First-principles data

- MgNiSn$_2$ [Cmmm], Pd$_{\mathrm{Ni}}$, site fraction 1/9: r2SCAN meta-GGA electronic DOS in a window of about ±0.4 eV centered on the Fermi energy 0.338 states/eV per atom
- PtPd3In4 [R-3m], neutral Pd-on-In antisite (next to 7 Pd and 1 Pt), 32-atom cell: HSE06 hybrid DFT electronic DOS in a window of about ±0.4 eV centered on the Fermi energy 0.290 states/eV per atom